| Formula | Symmetry | System | measured | Theory | Remark | Result |
|---|---|---|---|---|---|---|
| AlN | F-43m | (110) surface, 6.2 Å film | bulk AlN (zincblende, F-43m): band gap 5.4 eV (indirect) | r2SCAN | - | calculated band gap 3.01 eV |
| GaAlP2 | R3m | Hg substituting for Al (site 2 of 2), 1 in 8 | - | HSE06 | doubtful | total spin moment per cell 0.000 Bohr magnetons; highest spin moment of any atom 0.000 Bohr magnetons |
| CdMgO6Zn4 | Cm, No. 8 | neutral missing Zn atom (site 3 of 4), 36-site supercell | - | PBE | - | calculated largest spacing between adjacent energy levels near the Fermi level 0.984 eV; calculated E_LUMO − E_HOMO 0.000 eV |
| (0 0 1)-oriented NbSi6Ta2 surface | C222, No. 21 | 19.7 Å thick | - | LDA | doubtful: it includes the strain energy of another functional's geometry | specific surface energy 2.75 J/m^2 |
| CGeSi2 | P3m1, No. 156 | - | - | PBE | - | electronic density of states near the Fermi level (within about 0.2 eV) 0.256 states/eV per atom; avg. Fermi velocity vF 5.618 10⁵ m/s |
| niobium tetratelluride (NbTe4) | P4/mcc, No. 124 | - | - | PBE | - | Hill shear modulus 20.35 GPa; modulus of elasticity (Hill average) 50.62 GPa; single-crystal elastic constant C11 70.24 GPa; single-crystal elastic constant C12 15.44 GPa; single-crystal elastic constant C13 11.03 GPa; single-crystal elastic constant C33 80.87 GPa |
| (11-20)-oriented HfZr surface | P-6m2, No. 187 | 9.5 Å thick | - | PBEsol | - | specific surface energy 1.92 J/m^2 |
| caesium triiodide (CsI3) | Pnma, No. 62 | (0 0 1)-oriented surface, 5.2 Å thick | - | r2SCAN | - | specific surface energy 0.09 J/m^2 |
| Al2O4Sn | Ama2, No. 40 | - | - | SevenNet-0+D3(BJ) (machine-learned potential) | - | bulk modulus K 60 GPa |
| (11-20)-oriented AlAs2Ga2Sb surface | P3m1, No. 156 | 8.3 Å thick | - | r2SCAN | - | electron affinity (EA) 3.97 eV |
| 1T-tantalum disulphide | - | two-dimensional crystal, 4 layers thick | - | PBE+D3(BJ) | - | mean distance to the closest neighbouring atom 2.467 Å; thickness between the outermost atoms 20.49 Å; mean interlayer distance 5.799 Å |
| indium metal (In) | Im-3m, No. 229 | (0 0 1)-oriented surface, 11.2 Å thick | - | r2SCAN | doubtful | electronic density of states near the Fermi level (within about 0.2 eV) 0.478 states/eV per atom |